W(110) on Al2O3(01−12) (corundum structure); r²SCAN+rVV10; spacing: 1.98 Å
hexagonal CdS(101̄0)/SnSe(100) [Pnma] junction; r²SCAN+rVV10 with HSE06 band edges; valence offset (film less substrate): -1.29 eV; conduction offset (film less substrate): -0.0805 eV
Cu₂Mg₃S₄ in P4₂/nmc; r2SCAN; volume: 19.8 Å³ per atom
t-HfO₂(100)/AlInAs₂(100) [zincblende (110)] junction; r²SCAN+rVV10 with HSE06 band edges; valence offset (film less substrate): -4.03 eV; conduction offset (film less substrate): 0.874 eV
F-43m ZnTe(110) on Cmcm InI(010); r²SCAN+rVV10; work of separation: 0.221 J/m²; shortest distance across: 2.74 Å; interface dipole: 0.345 eV
GaP(110) with an YRh₂(110) overlayer; r²SCAN+rVV10 with HSE06 band edges (remark: this method failed a lab check: a barrier's change between two metals on one substrate); electron barrier: 1.30 eV; hole barrier: 0.915 eV
Rh₂P(110)/cubic ZnS(110) interface; r²SCAN+rVV10; shortest distance across: 2.35 Å; interface dipole: 0.216 eV
F-43m ZnTe(111)B on R-3m Bi2Te3(0001); r²SCAN+rVV10 with HSE06 band edges; valence offset (film less substrate): 1.05 eV; conduction offset (film less substrate): 2.82 eV
NaI(110)/SnSe(100) [Pnma] interface; r²SCAN+rVV10; work of separation: 0.256 J/m²; shortest distance across: 3.21 Å; interface dipole: 0.254 eV
ZrOsB in I41md; r2SCAN; magnetic moment: 0.00 μB per atom
Ti₃Al(0001)/CuAl₂(110) interface; r²SCAN+rVV10; work of separation: 3.68 J/m²; shortest distance across: 2.59 Å; contact potential: -0.0448 eV
single-layer MoS₂ on a W(100) electrode; r²SCAN+rVV10 with HSE06 band edges (remark: the sheet didn't stay whole; this method failed a lab check: a barrier's change between two contacts, against spectra); electron barrier: 0.781 eV; hole barrier: 1.30 eV